monoclinic HfO2 (space group P21/c), Nb on Hf's site next to interstitial F, charge +1, spin 1/2, about C1 symmetry, nucleus: Hf with 7 O at 2.04 to 2.24 Å, 4.23 Å from the atom with the most spin; DD-PBE0 on HSE06 geometries (remark: the isotropic part lacks core polarization); ¹⁷⁷Hf isotropic hyperfine parameter a_iso 10.7 MHz; ¹⁷⁷Hf anisotropic hyperfine parameter b (A∥ = a + 2b) 2.45 MHz